Simulation summary

| compound | symmetry | method | remark | calculated band gap [eV] |
|---|---|---|---|---|
| tetragonal Ti$_{2}$MnIr$_{2}$CuAl$_{2}$ | #115 | r²SCAN | - | 0.0 |
| trigonal BaInVF$_{6}$ | #156 | HSE | - | 3.1 |
| BaVS3 | Pnma | HSE | - | 2.0 |
| tetragonal Mn$_{2}$MoO$_{6}$ | #136 | HSE | - | 0.0 |
| tetragonal Cs$_{2}$Cu$_{2}$CrS$_{4}$ | #132 | r²SCAN | - | 0.4 |
| cubic Sm$_{4}$MgRh | #216 | r²SCAN | 4f levels left out | 0.0 |
| monoclinic BaSrCrO$_{4}$ | #11 | HSE | - | 3.5 |
| tetragonal MgPt$_{15}$Zn$_{4}$ | #123 | r²SCAN | - | 0.0 |
| rhombohedral LiTlPb$_{2}$I$_{6}$ | #146 | r2SCAN+rVV10 | - | 2.5 |
| tetragonal La$_{3}$Mg$_{4}$ | #139 | r²SCAN | - | 0.0 |
| trigonal K$_{2}$LiCrBr$_{6}$ | #164 | HSE | - | 3.0 |
| cubic HfCrFeAl | #216 | HSE | - | 1.2 |